DFT results

Formula & Space group & Theory & Result \\
\hline
CaSnN2 & Pna21 & DFT-r2SCAN & formation energy per atom -0.6 eV atom⁻¹ \\
Ca$_3$MgNi$_2$ & No. 12 & r2SCAN+rVV10 & intraband plasma frequency 2.95 eV; square root of the mean-square Fermi velocity 3.83 ×10⁵ m/s; product of electrical resistivity ρ and carrier mean free path λ 23.9 ×10⁻¹⁶ Ω m²; lowest Drude plasma frequency 2.65 eV; maximum plasma frequency 3.32 eV; ρ × λ (best axis) 22.0 ×10⁻¹⁶ Ω m² \\